Simulation summary

crystal & symmetry & theory & result \\
\hline
Rb$_4$Cd$_2$PbSn & Amm2 & r2SCAN meta-GGA & field gradient Vzz (Cd) -23.6 ×10²¹ V/m²; field gradient's asymmetry (Cd) 0.25; field gradient Vzz (Pb) 13.4 ×10²¹ V/m²; field gradient's asymmetry (Pb) 0.96; field gradient Vzz (Sn) -4.66 ×10²¹ V/m²; field gradient's asymmetry (Sn) 0.76 \\
SrRhBi & Pnma & r²SCAN+rVV10 & field gradient Vzz (Sr) 1.75 ×10²¹ V/m²; field gradient's asymmetry (Sr) 0.16; quadrupole coupling size (Sr) 12.9 MHz; highest NQR line (Sr) 2.14 MHz; field gradient Vzz (Rh) 6.23 ×10²¹ V/m²; field gradient's asymmetry (Rh) 0.17 \\
CaIrAs & P2$_1$3 & r2SCAN meta-GGA & field gradient Vzz (Ca) 1.23 ×10²¹ V/m²; field gradient's asymmetry (Ca) 0.00; quadrupole coupling size (Ca) 1.22 MHz; highest NQR line (Ca) 0.261 MHz; field gradient Vzz (As) 7.18 ×10²¹ V/m²; field gradient's asymmetry (As) 0.00 \\
Hf2MnSi2 & C2/m & r2SCAN meta-GGA & field gradient Vzz (Mn) -2.36 ×10²¹ V/m²; field gradient's asymmetry (Mn) 0.31; quadrupole coupling size (Mn) 18.8 MHz; highest NQR line (Mn) 5.54 MHz \\
CsCuSe$_4$ & P2$_1$2$_1$2$_1$ & r²SCAN+rVV10 & field gradient Vzz (Cs) -4.44 ×10²¹ V/m²; field gradient's asymmetry (Cs) 0.59; quadrupole coupling size (Cs) 0.369 MHz; highest NQR line (Cs) 0.076 MHz; field gradient Vzz (Cu) -2.47 ×10²¹ V/m²; field gradient's asymmetry (Cu) 0.48 \\
HfAsH & P-6m2 & r2SCAN meta-GGA & field gradient Vzz (Hf) -3.22 ×10²¹ V/m²; field gradient's asymmetry (Hf) 0.00; quadrupole coupling size (Hf) 262 MHz; highest NQR line (Hf) 56.2 MHz; field gradient Vzz (As) 1.90 ×10²¹ V/m²; field gradient's asymmetry (As) 0.00 \\
LiPaS$_3$ & C2/m & r²SCAN+rVV10 & field gradient Vzz (Li) 0.029 ×10²¹ V/m²; field gradient's asymmetry (Li) 0.35; quadrupole coupling size (Li) 0.028 MHz; highest NQR line (Li) 0.015 MHz; field gradient Vzz (Pa) 10.6 ×10²¹ V/m²; field gradient's asymmetry (Pa) 0.04 \\
Sc4NiAu3 & P4/mmm & r2SCAN meta-GGA & field gradient Vzz (Ni) 0.53 ×10²¹ V/m²; field gradient's asymmetry (Ni) 0.00; quadrupole coupling size (Ni) 2.07 MHz; highest NQR line (Ni) 1.03 MHz \\
LaPtAl & P-62m & r2SCAN meta-GGA & field gradient Vzz (La) 12.2 ×10²¹ V/m²; field gradient's asymmetry (La) 0.75; quadrupole coupling size (La) 60.7 MHz; highest NQR line (La) 12.2 MHz; field gradient Vzz (Al) -1.61 ×10²¹ V/m²; field gradient's asymmetry (Al) 0.71 \\
Ni$_7$AlP$_2$ & I4/mmm & r2SCAN meta-GGA & field gradient Vzz (Al) -0.48 ×10²¹ V/m²; field gradient's asymmetry (Al) 0.00; quadrupole coupling size (Al) 1.71 MHz; highest NQR line (Al) 0.514 MHz; field gradient Vzz (P) 0.82 ×10²¹ V/m²; field gradient's asymmetry (P) 0.00 \\
HfCr$_2$Al$_4$ & I4/mmm & r2SCAN meta-GGA & field gradient Vzz (Hf) 3.39 ×10²¹ V/m²; field gradient's asymmetry (Hf) 0.00; quadrupole coupling size (Hf) 276 MHz; highest NQR line (Hf) 59.2 MHz; field gradient Vzz (Cr) -3.03 ×10²¹ V/m²; field gradient's asymmetry (Cr) 0.00 \\
MgGaAl & Pnma & r2SCAN meta-GGA & field gradient Vzz (Mg) -0.34 ×10²¹ V/m²; field gradient's asymmetry (Mg) 0.07; quadrupole coupling size (Mg) 1.63 MHz; highest NQR line (Mg) 0.488 MHz; field gradient Vzz (Ga) -1.35 ×10²¹ V/m²; field gradient's asymmetry (Ga) 0.25 \\